Task: estimate the DFT (PBEsol) result for orthorhombic ordered Ta0.5Nb0.5C (space group Imma).
Answer: formation energy from the elements -0.66 eV/atom

Q: What does DFT (PBEsol) give for Heusler LuCu2In?
A: The formation energy from the elements is -0.35 eV/atom.

Q: What does DFT (PBE) give for monoclinic Pb6CdZnSe8 (space group P2/m)?
A: The formation energy from the elements is -0.51 eV/atom.

Task: estimate the MACE-MPA-0 (machine-learned potential) result for orthorhombic Ta2Mo2Ge3Si5 (space group Amm2).
Answer: formation energy from the elements -0.31 eV/atom

Q: What does DFT (PBEsol) give for tetragonal SrMgNb2O6 (space group P4/mmm)?
A: The formation energy from the elements is -2.57 eV/atom.

Task: estimate the DFT (PBEsol) result for orthorhombic ordered Sc0.75Ga0.25N (space group Cmmm).
Answer: formation energy from the elements -1.57 eV/atom

Task: estimate the PW91 result for monoclinic InAuAlAs3 (space group Cm) (remark: doubtful: it includes the strain energy of another functional's geometry).
Answer: formation energy from the elements -0.10 eV/atom

Q: What does DFT (PBE) give for hexagonal TiSiC2 (space group P6_3mc)?
A: The formation energy from the elements is -0.10 eV/atom.

Q: What does DFT (PBEsol) give for rhombohedral ordered AlSb0.5P0.5 (space group R3m)?
A: The formation energy from the elements is -0.26 eV/atom.

Task: estimate the DFT (PBE) result for tetragonal CoNiSn4 (space group P4/mmm) (remark: doubtful: it includes the strain energy of another functional's geometry).
Answer: formation energy from the elements -0.09 eV/atom

Q: What does DFT (r2SCAN) give for orthorhombic ordered HfS1.5Se0.5 (space group Imm2) (remark: doubtful: it includes the strain energy of another functional's geometry)?
A: The formation energy from the elements is -1.75 eV/atom.

Task: estimate the DFT (r2SCAN) result for ZrTiMo2Si4 (space group Pmm2).
Answer: formation energy from the elements -0.32 eV/atom

Q: What does DFT (r2SCAN) give for tetragonal RuNiAl2 (space group P4/mmm)?
A: The formation energy from the elements is -0.74 eV/atom.

Task: estimate the PET-OMat-S (machine-learned potential) result for trigonal PbHfCSn (space group P3m1) (remark: doubtful: it includes the strain energy of another functional's geometry).
Answer: formation energy from the elements 0.29 eV/atom

Q: What does DFT (PBEsol) give for tetragonal Zr2HfSiO8 (space group I-4) (remark: doubtful: it includes the strain energy of another functional's geometry)?
A: The formation energy from the elements is -3.39 eV/atom.

Q: What does DFT (PBE) give for cubic Nd3Co3Bi4 (space group I-43d)?
A: The formation energy from the elements is -0.37 eV/atom.

Q: What does MACE-MPA-0 (machine-learned potential) give for hexagonal CoAg (space group P-6m2)?
A: The formation energy from the elements is 0.45 eV/atom.

Task: estimate the LAK result for trigonal PbSi5C6 (space group P3m1) (remark: doubtful: it includes the strain energy of another functional's geometry).
Answer: formation energy from the elements 0.18 eV/atom

Task: estimate the DFT (PBEsol) result for monoclinic In2Ga2SbAs3 (space group Pm).
Answer: formation energy from the elements -0.19 eV/atom

Q: What does PW91 give for tetragonal LiMnPO4 (space group I-4)?
A: The formation energy from the elements is -2.18 eV/atom.

Q: What does DFT (r2SCAN) give for rhombohedral NbRu (space group R-3m) (remark: doubtful: it includes the strain energy of another functional's geometry)?
A: The formation energy from the elements is 0.05 eV/atom.

Q: What does RPBE give for orthorhombic Sn2CO6 (space group C222) (remark: doubtful: it includes the strain energy of another functional's geometry)?
A: The formation energy from the elements is -0.95 eV/atom.

Q: What does DFT (r2SCAN) give for cubic VFeSb (space group F-43m)?
A: The formation energy from the elements is -0.12 eV/atom.

Task: estimate the PBE+D3(BJ) result for monoclinic P2S3 (space group P2_1/c).
Answer: formation energy from the elements -0.15 eV/atom
In experiments on P2S3 (phase not stated), the formation enthalpy is -19.2 kcal/mol (relative to white phosphorus).

Q: What does DFT (PBEsol) give for rhombohedral Sc2BiFeO6 (space group R3)?
A: The formation energy from the elements is -2.40 eV/atom.

Task: estimate the DFT (r2SCAN) result for tetragonal ordered W0.75Mo0.25O3 (space group P4/mmm) (remark: doubtful: it includes the strain energy of another functional's geometry).
Answer: formation energy from the elements -2.21 eV/atom

Task: estimate the DFT (PBEsol) result for cubic BaZrO3 (space group Pm-3m).
Answer: formation energy from the elements -3.38 eV/atom
Measurements on it find a formation enthalpy of -1779.5 kJ/mol (298 K).

Q: What does rev-vdW-DF2 give for cubic WRh (space group Pm-3m)?
A: The formation energy from the elements is 0.38 eV/atom.

Task: estimate the DFT (r2SCAN) result for monoclinic ordered Hf0.25Zr0.75Se2 (space group Pm) (remark: doubtful: it includes the strain energy of another functional's geometry).
Answer: formation energy from the elements -1.48 eV/atom

Q: What does rev-vdW-DF2 give for Sr2Pd2Zn (space group C2/c) (remark: doubtful: it includes the strain energy of another functional's geometry)?
A: The formation energy from the elements is -0.58 eV/atom.

Task: estimate the DFT (LDA) result for monoclinic W2Re2S7Se (space group Pm) (remark: doubtful: it includes the strain energy of another functional's geometry).
Answer: formation energy from the elements -0.71 eV/atom

Q: What does revPBE give for rhombohedral NaLiNb2Se6 (space group R32) (remark: doubtful: it includes the strain energy of another functional's geometry)?
A: The formation energy from the elements is -0.64 eV/atom.